We ran GGA-PBEsol on the band of the rock of NH2 bonded to Si (2 modes per cell) at the reacting site after the step N-H* + Si(nPr)(OMe)3 → N-Si(nPr)(OMe)2* + MeOH on β-Si3N4(0001) functionalized with NH2 at 6.0/nm² and NH at 6.0/nm² (computational cell 1.5 nm² in area) (remark: not checked against measurements; the product may have lower forms) and found that its infrared intensity (per cell, field normal to the surface) is 18 km/mol.
When the band of the scissor of CH2 bonded to C and Zn (one mode per cell) at the reacting site after the step ZnEt2 → ZnEt* + Et* on adsorbate-free Ir(111) (computational cell 1.0 nm² in area) is calculated with r2SCAN+rVV10 (remark: not checked against measurements; noisy force constants; the product may have lower forms), the infrared intensity (per cell, field normal to the surface) is 0.5 km/mol.
We ran rev-vdW-DF2 on the band of the Hf-N stretch of NH bonded to Hf and Si (one mode per cell) at the reacting site after the step N-H* + Hf(NEtMe)4 → N-Hf(NEtMe)3* + HNEtMe on Si(100)-(2×1), with one NH2 and one H on each dimer, and every NH2 on the same side of the row (1.2 nm² cell) (remark: not checked against measurements; the product may have lower forms) and found that its infrared intensity (per cell, field normal to the surface) is 3.0 km/mol.
We ran rev-vdW-DF2 on the band of the bend of OH bonded to Si (mixed with the Si-O stretch of OH bonded to Si; motion of the slab's own bonds; 5 modes per cell) at the reacting site after the step O-MoOCl3* + NH3 → O-MoOCl2(NH2)* + HCl (earlier: MoOCl4 binds at O-H and loses Cl as HCl) on α-cristobalite SiO2(101) slab bearing 4.9 single silanols (≡Si-OH) per square nanometer of surface (computational cell 1.6 nm² in area) (remark: not checked against measurements; the product may have lower forms) and found that its infrared intensity (per cell, field normal to the surface) is 620 km/mol.
We ran r2SCAN+rVV10 on the band of the antisymmetric Mo-O stretch of O bonded to Ga and Mo (mixed with the Ga-O stretch of O bonded to Ga and Mo; one mode per cell) at the reacting site after the step O-H* + O-MoO2Cl* → (O)2MoO2* + HCl (earlier: MoO2Cl2 binds at O-H and loses Cl as HCl) on a-InGaZnO4 (6.9 OH/nm²) (computational cell 1.2 nm² in area) (remark: not checked against measurements; one small patch, and a learned potential made the glass; the product may have lower forms) and found that its infrared intensity (per cell, field normal to the surface) is 15 km/mol.
When the band of the Hf-O stretch of OH bonded to Hf and Mo (mixed with the skeletal bend at Mo bonded to Cl and four O; Hf-O stretch of O bonded to Hf and Mo; one mode per cell) at the reacting site after the step O-H* + MoO2Cl2 → O-MoO2Cl* + HCl on amorphous HfO2 with 6.7 OH per nm² (1.2 nm² cell) is calculated with GGA-PBEsol (remark: not checked against measurements; one small patch, and a learned potential made the glass; the product may have lower forms; less sure, as it couples to atoms that were held; rough, from few k-points), the infrared intensity (per cell, summed over both in-plane directions) is 60 km/mol.
We ran rev-vdW-DF2 on the band of the wag of H bonded to Ru and Si (the higher in wavenumber of 2 such; one mode per cell) at the reacting site before the step Cl* + SiH3* → SiH3Cl (earlier: SiH3Cl dissociates at its bond to Cl) on adsorbate-free Ru(0001) (computational cell 1.0 nm² in area) (remark: not checked against measurements) and found that its infrared intensity (per cell, field normal to the surface) is 0.2 km/mol.
We ran GGA-PBEsol on the band of the O-H stretch of weakly hydrogen-bonded OH bonded to three La (the higher in wavenumber of 2 such; 2 modes per cell) at the reacting site after the step O-H* + HfCl4 → O-HfCl3* + HCl on hydroxyl-terminated hexagonal La2O3(0001) with a surface OH density of 10.0 nm⁻² (computational cell 1.2 nm² in area) (remark: not checked against measurements; one of several forms of this termination; the product may have lower forms; rough, from few k-points) and found that its infrared intensity (per cell, summed over both in-plane directions) is 420 km/mol.
We ran rev-vdW-DF2 on the band of the wag of CH2 bonded to C and three Mo (one mode per cell) at the reacting site after the step ZnEt2 → ZnEt* + Et* on bare Mo(110) (1.1 nm² cell) (remark: not checked against measurements; the product may have lower forms) and found that its infrared intensity (per cell, field normal to the surface) is 1.4 km/mol.
When the band of the skeletal bend at CH bonded to two C and Ru (mixed with the antisymmetric Ru-C stretch of CH bonded to two C and Ru; one mode per cell) at the reacting site after the step O-H* + Ru(EtCp)2 → O-Ru(EtCp)* + EtCpH on hydroxylated α-Al2O3(0001), with 15.3 bridging OH per nm² (1.4 nm² cell) is calculated with GGA-PBEsol (remark: not checked against measurements; the product may have lower forms), the infrared intensity (per cell, field normal to the surface) is 2.9 km/mol.